Calculated properties

Formula & Case & Theory & Remark & Mole fraction (at the temperature where the vapor pressure is 1 Torr) \\
\hline
gaseous RhF5 in the saturated vapor over solid Rh4F20 & crystal of discrete molecules packed in P21/c, 2 f.u. in the primitive cell & r²SCAN+rVV10//rev-vdW-DF2 & the same calculation in rev-vdW-DF2 missed its lab check on differences between like compounds; melting and decomposition are ignored; the crystal's vibrations may need more k-points; a free molecule has an imaginary mode; a free molecule's electronic state is unsure & 3.7e-05 \\
gaseous In3(C2H6Sb)3(Me)6 in the saturated vapor over solid In3(C2H6Sb)3(Me)6 (C2H6Sb has SMILES [CH3][Sb-][CH3]) & molecular crystal, space group P21/c, 4 formula units per primitive cell & PBE0-D4//rev-vdW-DF2 & the same calculation in rev-vdW-DF2 missed its lab check on differences between like compounds; melting and decomposition are ignored; this method overstates metal-organics' vapor pressures, on average over tenfold; a very soft mode may overstate the entropy and pressure & 1 \\